Calculated properties

With PBEsol, we obtain for RuGa2Al6 (P-62m) a mean atomic volume of 15.8 Å3/atom.